Within HSEsol, BaSrSeTe (11-20) (R3m, No. 160) (11.6 Å film) is found to have an IP of 4.41 eV.